Crystal; Space group; Case; Functional; Energy in LDA above the lower structure in its try's report [meV per atom]
O₂Si; I4̄2d, tetragonal; compare: structure; LDA against the same structure relaxed again; 366
chalcopyrite BeCN₂; I4̄2d, tetragonal; compare: structure; LDA against the same structure relaxed again; 56
NaCdAs; P4/nmm; compare: structure; LDA against the same structure relaxed again; 25
zinc-blende BN; -; compare: structure; LDA against the same structure relaxed again; -61